Q: What does HSE give for ordered Cd0.5Zn0.5S (0 1 0) [Cm, monoclinic] (d_slab = 7.9 Å)?
A: The E_vac − E_VBM is 6.67 eV.

Q: What does HSE12s give for Cs5HF4 (1 1 0) [I4/m, tetragonal] (d_slab = 13.4 Å)?
A: The E_vac − E_VBM is 3.74 eV.

Q: What does HSE give for cesium tetrahydroborate (0 0 1) [F-43m, cubic] (d_slab = 10.8 Å)?
A: The E_vac − E_VBM is 7.29 eV.

Q: What does vdW-DF2 give for PbSnTe2 (11-20) [R3m, rhombohedral] (d_slab = 8.8 Å)?
A: The E_vac − E_VBM is 4.92 eV.

Task: estimate the GGA-PBEsol result for wurtzite manganese monoselenide (10-10) (d_slab = 3.6 Å) (remark: not the ground state).
Answer: E_vac − E_VBM 4.27 eV

Q: What does DFT-LDA give for Na2CdGeO4 (1 0 0) [I-4, tetragonal] (d_slab = 12.8 Å)?
A: The E_vac − E_VBM is 6.23 eV.

Q: What does HSE give for cobalt phosphosulphide (0 1 0) [P2_1/c, monoclinic] (d_slab = 13.4 Å)?
A: The E_vac − E_VBM is 5.26 eV.

Q: What does r²SCAN give for the (010) surface of Pb2CdSeTe2 [Imm2] (6.2 Å film)?
A: The E_vac − E_VBM is 4.68 eV.

Task: estimate the HSE06+D3 result for a free-standing 2D crystal of PtSSe [C2/m, monoclinic] (4 layers thick).
Answer: E_vac − E_VBM 5.66 eV

Task: estimate the r2SCAN+D4 result for a free-standing 2D crystal of silicon monoselenide [Cmc2_1, orthorhombic] (3 layers thick).
Answer: E_vac − E_VBM 4.88 eV

Task: estimate the GGA-PBEsol result for the (001) surface of BaZnCl4 [Pbcn] (3.4 Å film).
Answer: E_vac − E_VBM 7.30 eV

Task: estimate the HSE result for the (11-20) surface of Pb2CdSn2S5 [R-3m] (4.1 Å film).
Answer: E_vac − E_VBM 5.26 eV

Task: estimate the r2SCAN+rVV10 result for a Se_{Te} center in a sheet of ZrTeHI (substitution level 1/9) (remark: doubtful).
Answer: E_vac − E_VBM 4.59 eV

Q: What does r2SCAN+rVV10 give for the (010) surface of Mg2ZrO4 [C2/m] (8.3 Å film)?
A: The E_vac − E_VBM is 4.54 eV.

Task: estimate the rev-vdW-DF2 result for the (11-20) surface of Ba2AuO2I [R-3m] (4.3 Å film).
Answer: E_vac − E_VBM 3.82 eV

Q: What does TM give for a free-standing 2D crystal of Ta2W2O11 [R-3m, rhombohedral] (2 layers thick)?
A: The E_vac − E_VBM is 8.89 eV.

Task: estimate the MS-B86bl result for RbLi2F3 (1 0 0) [I4/mmm, tetragonal] (d_slab = 5.8 Å).
Answer: E_vac − E_VBM 6.60 eV

Task: estimate the DFT-LDA result for a free-standing 2D crystal of ZrSnS4 [Cm, monoclinic] (2 layers thick).
Answer: E_vac − E_VBM 6.71 eV

Task: estimate the r2SCAN+D3(BJ) result for gallium orthotantalate (0 1 0) [Pbcn, orthorhombic] (d_slab = 5.8 Å).
Answer: E_vac − E_VBM 7.85 eV

Q: What does HSEsol give for the (11-20) surface of UBi2O6 [P-3m1] (3.9 Å film)?
A: The E_vac − E_VBM is 6.99 eV.

Q: What does HSE give for a Po_{Te} center in a sheet of Ti2TeSe6 (substitution level 1/5)?
A: The E_vac − E_VBM is 5.88 eV.

Task: estimate the r²SCAN result for RhBiSe (0 0 1) [P2_13, cubic] (d_slab = 9.4 Å).
Answer: E_vac − E_VBM 4.68 eV

Task: estimate the HSE result for AgZnGaSe3 (0 1 0) [Cm, monoclinic] (d_slab = 10.0 Å).
Answer: E_vac − E_VBM 6.19 eV

Q: What does r²SCAN give for BaLa2SnO6 (0 0 1) [P2_1/c, monoclinic] (d_slab = 8.7 Å)?
A: The E_vac − E_VBM is 3.98 eV.

Task: estimate the rMS-RPBEl result for CsHg2GaTe4 (0 0 1) [I222, orthorhombic] (d_slab = 4.7 Å).
Answer: E_vac − E_VBM 5.19 eV

Task: estimate the r²SCAN result for SrLa2SnO6 (0 0 1) [P2_1/c, monoclinic] (d_slab = 9.0 Å).
Answer: E_vac − E_VBM 5.21 eV

Task: estimate the GGA-PBEsol result for BaCaCdSb2 (1 0 0) [Cmc2_1, orthorhombic] (d_slab = 7.1 Å).
Answer: E_vac − E_VBM 3.72 eV

Task: estimate the r²SCAN result for La2SnO5 (0 1 0) [Pbam, orthorhombic] (d_slab = 9.7 Å).
Answer: E_vac − E_VBM 4.47 eV

Task: estimate the r2SCAN+D3(BJ) result for a free-standing 2D crystal of SbTeBr [P3m1, trigonal] (number of layers: 1) (remark: doubtful).
Answer: E_vac − E_VBM 6.47 eV

Task: estimate the r²SCAN result for In2B2As3Sb (0 1 0) [Cm, monoclinic] (d_slab = 9.3 Å).
Answer: E_vac − E_VBM 4.73 eV

Q: What does SG4 give for the (010) surface of Ga5NPAs3 [Cm] (5.7 Å film)?
A: The E_vac − E_VBM is 5.20 eV.

Q: What does HSE03 give for the (11-20) surface of BeZn3S2Se2 [R3m] (5.7 Å film)?
A: The E_vac − E_VBM is 6.49 eV.